monoclinic Na2Mn2(C2O4)(SO3)2·2H2O (C2/c); HSE; largest magnitude of the magnetisation integrated over one Mn-centred atomic sphere: 4.26 μB